Computed values

r2SCAN meta-GGA predicts that the (110) surface of CuPdHf2 (P4/mmm, #123) (film 4.6 angstroms in thickness) has a WF of 4.00 eV.